Calculated properties

When HfTiMoCu [P4mm] is calculated with r²SCAN, the ρ_calc is 9.816 g cm⁻³, the mean nearest-neighbour distance is 2.739 angstrom, the a-axis lattice constant is 3.252 angstrom, the c is 6.171 angstrom and the average distance from the Cu site to its 14 nearest neighbors is 2.962 angstrom. We ran r²SCAN on BaSrNi2O6 [Fm-3m] (remark: doubtful) and found that its density of states N(E) averaged over approximately EF ± 0.4 eV is 0.794 states/eV per atom and its spin polarisation in the vicinity of the Fermi level is -51.59 %. When Zr2O [P42/mnm] is calculated with r²SCAN, the heat of formation is -1.94 eV/atom. When LaY2Sn [P4mm] is calculated with HSE06, the density of states N(E) averaged over approximately EF ± 0.2 eV is 0.647 states/eV per atom and the mean Fermi velocity ⟨vF⟩ is 3.759 10⁵ m/s. When RhPtAl2 [Cmmm] is calculated with HSEsol, the density of states N(E) averaged over approximately EF ± 0.2 eV is 0.210 states/eV per atom and the mean Fermi velocity ⟨vF⟩ is 10.18 10⁵ m/s. We ran r²SCAN+D4 on Mg2CdZnO4 [R3m] and found that its volume per atom is 10.2 Å³ per atom. When BaCuZnAl [R3m] is calculated with HSE06, the volume per atom is 24.7 Å³ per atom. We ran PBEsol on Mo2N [R-3m] (at 2 GPa) (remark: without LO-TO splitting) and found that its highest optical phonon frequency at Γ is 641 1/cm.